DFT results

Ca4Cu2S3O3 in C2 / DFT (r2SCAN) (remark: doubtful: the cell and its end members may not have kept one structure) / ΔE_mix vs. Immm Ca2CuO3 and Immm Ca2CuS3 90.47 meV atom⁻¹
titanium niobium selenide (TiNbSe) in P4/nmm / LDA (VWN) / average DOS within approximately ±0.2 eV of the Fermi level 0.630 states/eV per atom
yttrium carbide (Y3C) in R-3m, (11-20) surface plane, 7.1 Å thick layer / optB88-vdW / work function 2.9 eV
La-Ag-Al compound LaAg3Al2 in P6/mmm / mBEEF / average DOS within approximately ±0.4 eV of the Fermi level 0.524 states/eV per atom